Computed values

crystal; space group; case; theory; remark; result
formation of RhHBrCl(CO)2 from RhCl(CO)2 and HBr by gas-phase oxidative addition; -; -; ωB97X-D3(BJ); -; Hirshfeld charge on the Rh in the product 0.32 e
missing O atom near the interface of an Al2O3 film on GaN(0001); -; 1.1 Å into the amorphous Al2O3 from interface 2, the N face, (000-1), of GaN against Al2O3, total charge +2, reaction: among the atoms of H in the O vacancy + H on a nearby anion, a step that breaks N-H, Al-H, Al-O, Al-H and Al-O and forms N-Al, Al-H, Al-H and O-H; r2SCAN; "one path at one site in one model; a more direct path may be much lower; only H's modes are counted; not checked against measurements"; "zero-point correction to the forward barrier (with hydrogen) -0.126 eV; zero-point correction to the forward barrier (with deuterium) -0.089 eV; zero-point correction to the reverse barrier (with hydrogen) -0.135 eV; zero-point correction to the reverse barrier (with deuterium) -0.095 eV; zero-point correction to the reaction energy (with hydrogen) 0.009 eV; zero-point correction to the reaction energy (with deuterium) 0.006 eV"
zircon (ZrSiO4); -; oxygen vacancy (V_{O}), charge +1, spin 1/2, about Cs symmetry, nucleus: O with 1 Si at 1.66 Å and 2 Zr at 2.16 to 2.27 Å, 3.92 Å from the atom with the most spin; DD-PBE0 on HSE06 geometries; "this charge is never the stable one; the sign means little, as η is near 1"; quadrupole coupling eQVzz/h of ¹⁷O 3.58 MHz
amorphous multicomponent oxide with In, Ga and Zn cations in a mole ratio of 2:1:2; -; "Ga atom (neighbours O at 1.83, 1.87 and 1.88 Å; H at 1.61 Å; nearest metal In at 3.01 Å; 1.61 Å from the defect) at an O vacancy holding one H (charge 0; as H on metal; the missing O was bonded to 2 Ga and 1 Zn; nearest metals Ga at 1.7 Å, Zn at 1.9 Å, Ga at 2.3 Å, Zn at 3.0 Å and In at 3.4 Å)"; LAK on r2SCAN geometries; "a learned potential made the glass; it may ionize in a larger cell; this form is never the stable one in HSE06"; "net s spin on the atom (in its PAW sphere) -0.002 electrons; net p spin on the atom (in its PAW sphere) 0.003 electrons; net d spin on the atom (in its PAW sphere) 0.007 electrons"
m-ZrO2; -; lanthanum–silicon defect pair (La_{Zr}–Si_{Zr}), charge 0, spin 1/2, about C1 symmetry, nucleus: O with 1 Si at 1.69 Å, 1 Zr at 2.20 Å and 1 La at 2.55 Å, 2.13 Å from the atom with the most spin; HSE06; a lower, rearranged state exists; net p spin on the atom (in its PAW sphere) 0.216 electrons
the gas-phase dissociative ionization e⁻ + Ti(SiH3)(NMe2)3 → Ti(SiH3)(NMe2)2 + NMe2⁺ (rearranged) + 2 e⁻; -; -; PBE0-D3(BJ)//ωB97X-D3(BJ); not checked against measurements; thermochemical threshold energy at 0 K 9.34 eV
amorphous Si3N4 with F and NH surface densities of 4.3 and 4.3 nm⁻², respectively; -; "etch step (*N)SiF3 + HF(g) + H2O(g) → *NH + H2O(g) + SiF4(g) (HF breaking the last Si-N back bond, with H2O as the proton's relay; once the site has reacted with 2 HF), initial d(Si-F) = 1.57, 1.57, 1.58 Å and d(Si-N) = 1.68 Å at the reacting Si, 1.68 Å bond broken, cell area 1.16 nm²"; r2SCAN+rVV10; "its edge-sharing tetrahedra may be unusually reactive; one patch of a glass that a learned potential made; one site of one small amorphous model; the reference surface relaxed to a lower form; the surface is metastable, as it has a lower form"; calculated gap of the thin slab with its surface states (after the step, with any gaseous product gone) 4.20 eV
trigonal Nb2N; No. 162; osmium diffusion by exchange with a vacancy, substitutional on the Nb site, paired with a Nb vacancy, chemical potentials limited by the elemental phases or spontaneous vacancy formation, competing compounds neglected; PBEsol on r2SCAN geometries; "the same calculation in r2SCAN missed its lab check; diffusion in real samples may be far faster"; "activation energy of diffusion with equilibrium vacancies (Nb-rich) 5.92 eV; activation energy of diffusion with equilibrium vacancies (N-rich) 4.31 eV"
wurtzite GaN; -; rhodium atom occupying a gallium lattice site (Rh_{Ga}), charge 0, spin 1, about C3v symmetry, nucleus: N with 3 Ga at 1.96 Å and 1 Rh at 1.99 Å, 1.99 Å from the atom with the most spin; HSE06; -; "isotropic ¹⁴N hyperfine coupling a -1.26 MHz; axial ¹⁴N hyperfine coupling b (A∥ = a + 2b) -1.40 MHz; quadrupole coupling eQVzz/h of ¹⁴N 2.30 MHz; field-gradient asymmetry η 0.00; net spin on the atom (in its Voronoi cell) 0.004 electrons; net s spin on the atom (in its PAW sphere) -0.001 electrons"
amorphous multicomponent oxide with In, Ga and Zn cations in a mole ratio of 4:2:3; -; "O vacancy with one H 3.5 Å away (charge 0; as H on metal; the missing O was bonded to 1 In, 1 Ga and 2 Zn; the metals nearest to the vacant site are In at 1.7 Å, In at 2.2 Å, In at 2.3 Å, Zn at 2.9 Å and Ga at 3.4 Å)"; LAK on r2SCAN geometries; "not checked against measurements; a learned potential made the glass; this form is never the stable one in HSE06"; "standard deviation of the whole ESR pattern from In, Ga and H hyperfine splittings 236.4 mT; standard deviation of the whole ESR pattern from In, Ga and H hyperfine splittings (without the nucleus that adds most) 49.8 mT; participation ratio of the spin (as a share of a cell of about 170 atoms) 0.059"
gas-phase dissociation MnCp(CO)(NH3) → MnCp(CO) + NH3; -; -; ωB97M-V//ωB97X-D3(BJ); "not checked against measurements; a ground state's spin is unsure"; bond dissociation energy at 0 K 0.53 eV
single Ag adatom at a close-packed step of fcc Co(100); -; -; transition-state theory on r2SCAN+rVV10 with RPBE's prefactor; this method missed its lab check on barriers; "rate per path of hopping on the terrace (25 °C) 1.4e+07 s⁻¹; rate per path of hopping on the terrace (100 °C) 1.4e+08 s⁻¹; rate per path of hopping on the terrace (250 °C) 2.1e+09 s⁻¹; rate per path of hopping on the terrace (400 °C) 9.3e+09 s⁻¹"
O vacancy with added 2 F near the interface of Al-doped HfO2/SiO2 on Si(001); -; 0.5 Å into the amorphous SiO2 from interface 2, the first interface of SiO2 with HfO2; HSE06; one site in one model; net spin moment (charge state 0) 0.00 μB
interstitial O near the interface of amorphous HfO2 on amorphous InGaZn4O7; -; 0.1 Å into the amorphous HfO2 from interface 2, bonded to 1 O at charge +2, bonded to 2 Hf + 1 In at charge -2; HSE06; one site in one model; "net spin moment (charge state +2) 2 μB; length of the O atom's shortest bond, to O (charge state +2) 1.195 Å; intrinsic atomic orbital (IAO) charge of the O atom (charge state +2) 0.11 e; largest Hirshfeld spin of one atom, on O (charge state +2) 0.99 μB"
amorphous CaMgSi2O6 network; -; reaction Si-O + NH3 → Si-NH2 + H-O of one molecule with one Si-O bond, at a representative 1.68 Å Si–O bond, with the attacked Si coordinated by 4 O, and the leaving O by 2 Si and 1 Ca at 89° and 124° to that bond; rev-vdW-DF2 on r2SCAN+rVV10 geometries; "barely checked against measurements; a learned potential made the glass; other bonds change too; probably about 0.2 eV too low, to judge by coupled cluster on molecules; the search is unsure in glasses with a metal; the highest of 2 saddles; includes the molecule's move from another atom, where it may react more easily"; activation barrier (from the molecule's lowest state beside the bond) 0.49 eV
single-layer AgInP2Se6 with the CuInP2S6 structure; -; P down, relaxed from a polar starting geometry; HSE06 on r2SCAN+rVV10 geometries; "not checked against measurements; it has no polar well"; electrostatic potential step (vacuum above minus below) -0.001 V
amorphous As2Se3; -; reaction As-Se + HF → As-F + H-Se of one molecule with one As-Se bond, at one 2.4 Å bond picked as typical, with the attacked As bonded to 3 Se, and the leaving Se to 2 As at an angle of 106° to the bond, in the product; r2SCAN+rVV10; a learned potential made the glass; "distance from the attacked As to the leaving Se 3.95 Å; distance from the attacked As to the molecule's F 1.78 Å; distance from the molecule's F to the transferred H 4.40 Å; distance from the leaving Se to the transferred H 1.48 Å"
a single Ti adatom on Ir(110); -; -; transition-state theory on r2SCAN+rVV10 with PBEsol's prefactor; "this method missed its lab check on barriers; the program warned about an electronic state; the slab's magnetism may be an artefact"; "rate per path of hopping in the second easiest direction (25 °C) 4.6e-13 s⁻¹; rate per path of hopping in the second easiest direction (100 °C) 4.2e-08 s⁻¹; rate per path of hopping in the second easiest direction (250 °C) 0.019 s⁻¹; rate per path of hopping in the second easiest direction (400 °C) 25 s⁻¹"
the reaction Co(CH3N(CH2)CH2CH2N(CH3)CH3)* → Co* + CH3N(CH2)CH2CH2N(CH3)CH3* on Al/Co-terminated CoAl(110) precovered with 4.4 AlCl per nm²; -; 0.91 nm² cell; harmonic transition-state theory on r2SCAN+rVV10//rev-vdW-DF2; "the same calculation in rev-vdW-DF2 missed its lab check on clean surfaces' barriers; the energy of spin polarization is rev-vdW-DF2's; a lower path may have been missed; DFT didn't follow the whole path; the slab's lower magnetic state isn't used"; "log10 of the forward rate constant in s⁻¹ (200 °C) -1.6; log10 of the forward rate constant in s⁻¹ (300 °C) 0.9; log10 of the forward rate constant in s⁻¹ (400 °C) 2.7; log10 of the backward rate constant in s⁻¹ (300 °C, per site at unit coverages) 3.7"
amorphous In-Ga-Zn oxide (In:Ga:Zn = 1:2:1); -; nearest metal to an H on metal at an O vacancy holding one H (charge +1); r2SCAN ΔSCF; "not checked against measurements; a learned potential made the glass; without the cell's charged background, about 0.2 eV higher per unit of positive charge; some sites include a lasting rearrangement of the glass"; "core-level Zn 2p binding-energy shift (relative to its element's mean in the defect-free film, lowest of 4 sites where that is Zn) -0.27 eV; core-level Zn 2p binding-energy shift (relative to its element's mean in the defect-free film, highest of 4 sites where that is Zn) 0.56 eV"
amorphous form of Ga2O3; -; "O atom (bonded to 3 Ga; 3.38 Å from the defect) at an O vacancy holding two H (charge 0; as two H on metals; the missing O was bonded to 3 Ga; nearest metals Ga at 1.6 Å, Ga at 2.0 Å, Ga at 2.1 Å, Ga at 3.0 Å and Ga at 3.6 Å)"; HSE06 on r2SCAN geometries; "such values missed their lab check; a learned potential made the glass"; quadrupole coupling C_Q of ¹⁷O 5.95 MHz
hydrogenated amorphous silicon carbide (SiC:H) with 42% H (modelled as Si40C44H60); -; reaction Si-CH3 + HBr → Si-Br + CH4 of one molecule with one Si-CH3 bond, at one 1.89 Å bond picked as typical, with the attacked Si bonded to 4 C, and the leaving C to 3 H and 1 Si at angles of 111°, 111° and 112° to the bond; transition-state theory on r2SCAN+rVV10; "not checked against measurements; the glass is a bond-switching model; no tunnelling or back reaction"; "log10 of the prefactor in s⁻¹ (including the zero-point term, 25 °C) 13.5; log10 of the rate constant in s⁻¹ (once the molecule is beside the bond, 400 °C) 7.7; log10 of the rate per bond in s⁻¹ (in equilibrium with the gas at 1 bar, 400 °C) -6.8; log10 of the prefactor in s⁻¹ (including the zero-point term, 400 °C) 13.4; log10 of the rate constant in s⁻¹ (once the molecule is beside the bond, 900 °C) 10.1; log10 of the rate per bond in s⁻¹ (in equilibrium with the gas at 1 bar, 900 °C) -1.6"
defect complex of an oxygen vacancy and an added sulfur atom near the a-La2O3/a-SiO2 heterointerface; -; at a depth of 1.8 Å in amorphous La2O3 from interface 1; r2SCAN; "one site in one model; a lower electronic state wasn't relaxed; the defect moves or rebonds away from this site; includes a wider rearrangement of the stack; its depth differs with its charge; not checked against measurements"; "binding energy (positive if bound) relative to a free S atom (charge 0 before and after) 8.16 eV; binding energy (positive if bound) relative to a free S atom (Fermi level at the CBM of amorphous La2O3) 8.16 eV"
bare tetragonal SrTiO3(001), SrO-ended; -; ordered monolayer of the sulfonic acid C12H26O3S (R-SO3H → RSO3* + H*, R = dodecyl, H* on a surface anion), packing density 3.3 molecules/nm², 1 per supercell; rev-vdW-DF2; this kind of calculation missed its lab check; monolayer thickness (from the uncoated surface's top atom to the molecules', not counting H) 11.8 Å
anatase (TiO2); -; iron atom occupying a titanium lattice site (Fe_{Ti}), N↑ − N↓ equivalent to 5 μB at q = -1 and 4 μB at q = -2; DD-r2SCAN; -; "transition level above valence band (-1/-2) 3.92 eV; transition level below conduction band (-1/-2) 0.05 eV"
reactant complex of the gas-phase ligand exchange Rh(hfac)(CO)2 + AlCl3 → RhCl(CO)2 + Al(hfac)Cl2; -; "singlet; hfac: hexafluoroacetylacetonate"; ωB97M-V//ωB97X-D3(BJ); not checked against measurements; enthalpy at 298 K relative to the separated reactants -84.9 kJ/mol
bare Ru(0001); -; "band of the antisymmetric deformation of CH3 bonded to two Ru (mixed with the umbrella of CH3 bonded to two Ru; the higher in wavenumber of 2 such; one mode per cell) at the reacting site after the step AlMe3 → AlMe2* + Me*, 1.0 nm² cell"; r2SCAN+rVV10; the product may have lower forms; share of the named motion in the band 71 %
HfO2/SiO2 on Si0.75Ge0.25(001) strained to Si; -; "Si atom (bonded to 1 O at 1.62 Å, 1 F at 1.78 Å, 1 Si at 2.35 Å and 1 Ge at 2.44 Å; bonded to the added F; 0.3 Å into the Si0.75Ge0.25 from the Si0.75Ge0.25/SiO2 interface at the channel's upper face) at an O vacancy with added F (charge +1; at the Si0.75Ge0.25/SiO2 interface at the channel's upper face) in a stack"; r2SCAN ΔSCF on HSE06 geometries; "atoms' shifts narrowly missed their lab check; one small model of the interface; the alloy is an ordered stand-in; a final state kept from drawing electrons into an empty level; the frozen core made Si's shifts 12% too large in test molecules"; core-level Si 2p binding-energy shift (relative to the mean line inside the Si0.75Ge0.25 without the defect) 3.00 eV
amorphous indium gallium oxide with an atomic In:Ga ratio of 3:1; -; "O atom (bonded to 2 In and 1 Ga; 3.62 Å from the defect) at an O vacancy (charge +2; the missing O was bonded to 2 In and 2 Ga; nearest metals Ga at 2.2 Å, Ga at 2.3 Å, In at 2.3 Å, In at 2.4 Å and Ga at 3.6 Å)"; HSE06 on r2SCAN geometries; "such values missed their lab check; a learned potential made the glass"; quadrupole coupling C_Q of ¹⁷O 5.30 MHz
outward diffusion of F at the Rh(100) surface; -; 1.7 F atoms/nm², from its most stable site 2.15 to 4.3 Å deep to that on the surface; rev-vdW-DF2 + harmonic transition-state theory; "not checked against measurements; the saddle leads to a state with a displaced host atom"; "log10 of the rate constant in s⁻¹ (200 °C) 12.8; log10 of the rate constant in s⁻¹ (300 °C) 12.8; log10 of the rate constant in s⁻¹ (400 °C) 12.9"
interstitial O near the interface of SiO2 on Si(001) (model 2); -; 0.1 Å into the Si from interface 1, bonded to 2 Si at charge 0; HSE06; one site in one model; "net spin moment (charge state 0) 0.00 μB; length of the O atom's shortest bond, to Si (charge state 0) 1.609 Å; intrinsic atomic orbital (IAO) charge of the O atom (charge state 0) -0.92 e"
Si(SiH3)2F-H + H2O2 + NH3 reaction in water oxidizing the Si-H bond (silicon cluster model); -; 3 more explicit waters, c(etchant) = 1 mol/L, etchant preassembled, oxidation in multiple steps; ωB97M-V/C-PCM//B3LYP-D4; this method missed its lab check; "Gibbs energy of the reactant complex relative to the separated reactants (25 °C) 21.2 kJ/mol; Gibbs energy of the intermediate relative to the separated reactants (adduct, 25 °C) 5.8 kJ/mol; Gibbs energy of the product complex relative to the separated reactants (25 °C) -418.6 kJ/mol"